DFT results

1. CaF2-type CoSi₂, neutral Si_Co, 24-atom cell, Si-rich: MACE-MPA-0 (machine-learned potential) E_form 1.46 eV
2. ordered Zr₀.₂₅Hf₀.₇₅O₂ (Pmmm), neutral V_O (site 4 of 4), 24-atom cell, from the pure elements: SCAN (remark: doubtful: it includes the strain energy of another functional's geometry) E_form 7.51 eV
3. ordered Cd₀.₂Zn₀.₈O (Cm), neutral V_Zn (site 2 of 4), 30-atom cell, from the pure elements: LDA (remark: doubtful: it includes the strain energy of another functional's geometry) E_form 6.27 eV
4. ZnMnTe₂ (P-4m2), neutral V_Mn, 32-atom cell, from the pure elements: PET-OMat-S+D3(BJ) (machine-learned potential) E_form 0.68 eV
5. Ge (P-3m1), neutral Ge vacancy, under +1.5% of biaxial strain in the (0001) plane, 36-atom cell, from the pure elements: GGA-PBEsol E_form 2.35 eV [experiment: Ge (Fd-3m): vacancy formation energy 192.9 kJ/mol]
6. ordered W₀.₂₅Mo₀.₇₅N (P-3m1), neutral V_N (next to 3 Mo and 3 W), 32-atom cell, from the pure elements: r²SCAN E_form 1.32 eV
7. WCaBa₂O₆ (I4/m), neutral V_O (6-fold site), 30-atom cell, from the pure elements: r²SCAN (remark: doubtful: it includes the strain energy of another functional's geometry) E_form 6.45 eV
8. TiSn2Se6 (R-3), neutral Li interstitial, 36-atom cell, from the pure elements: LDA (remark: doubtful: it includes the strain energy of another functional's geometry) E_form -2.39 eV
9. Mo3WS8 (Imm2), neutral W-on-Mo antisite (site 1 of 2), 24-atom cell, from the pure elements: PET-OMAD-S+D3(BJ) (machine-learned potential) E_form 0.21 eV
10. KCaCO3F (P-6m2), neutral O vacancy, 28-atom cell, from the pure elements: vdW-DF-cx E_form 4.72 eV
11. PbCdI4 (P3m1), neutral I vacancy (site 1 of 4), 24-atom cell, from the pure elements: LDA E_form 2.54 eV
12. Zr₃CN₂ (P-3m1), neutral Nᵢ, 24-atom cell, from the pure elements: GGA-PBEsol E_form 2.31 eV